{"formula": "molybdenum disilicide (MoSi2)", "sg": "No. 139", "case": "free-standing 0.78 nm thick (001) film, 6-atomic-layer slab, Si-terminated on both sides, unrelaxed spacing of 1.29 Å to the subsurface Mo layer, ordered H adlayer of 9.7 atoms/nm² on the top surface", "xc": "RPBE on rescaled r²SCAN geometries", "remark": "not checked against measurements", "adsorption energy per H atom relative to ½ H2 (negative = bound, no ZPE) [eV]": -0.43}